[r2SCAN+rVV10] t-Hf0.5Zr0.5O2 (P42/nmc), clamped to the polar phase's (011) plane at -3% biaxial strain, in its own lowest orientation, one quasi-random Hf16Zr16O64 cell (remark: this method missed its lab check; the tetragonal cell is distorted, and is tetragonal only on average): relative energy (polar Pca2_1 film = 0) = -38.6 meV per formula unit
[DFT (PBEsol)] P42/nmc-phase HfO2 whose cation sites are 6.25% Gd and whose O sites are 1.56% vacant, the vacancies compensating the dopant, clamped to the polar phase's (111) plane at -1% biaxial strain, in its own lowest orientation, one quasi-random Hf30Gd2O63 cell (remark: the same calculation in r2SCAN+rVV10 missed its lab check; the tetragonal cell is distorted, and is tetragonal only on average): relative energy (polar Pca2_1 film = 0) = 26.4 meV per formula unit
[r2SCAN+rVV10] polar orthorhombic (Pca21) HfO2 with Y on 6.25% of the cation sites and compensating vacancies on 1.56% of the O sites, clamped to the polar phase's (001) plane at -1% biaxial strain, in its own lowest orientation, one quasi-random Hf30Y2O63 cell (remark: not checked against measurements): relative energy (polar Pca2_1 film = 0) = 0.0 meV per formula unit
[DFT-LDA] P42/nmc-phase ZrO2 whose cation sites are 6.25% La and whose O sites are 1.56% vacant, the vacancies compensating the dopant, clamped to the polar phase's (111) plane at -1% biaxial strain, in its own lowest orientation, one quasi-random Zr30La2O63 cell (remark: the same calculation in r2SCAN+rVV10 missed its lab check): relative energy (polar Pca2_1 film = 0) = -23.4 meV per formula unit